Calculated properties

Within r2SCAN+rVV10, the reaction Si(nBu)(OH)3 → C4H11O3Si* + H* (by O-H scission, opening one of the surface's Si-O bonds; Si(nBu)(OH)3 = butyltrihydroxysilane) on amorphous SiO2 with 4.1 OH per nm² (1.45 nm² cell) (remark: one patch of a glass that a learned potential made; the slab has a lower form) is found to have a dTS(H–O) of the bond formed in the reaction of 1.25 Å, a dTS(O–Si) of the bond formed in the reaction of 1.75 Å, a dTS(O–H) of the bond cleaved in the reaction of 1.17 Å, a dTS(O–Si) of the bond cleaved in the reaction of 1.90 Å, a minimum possible magnitude of the transition state's imaginary frequency of 1002 1/cm and a zero-point correction to the activation energy measured from the separated reactants of -0.03 eV.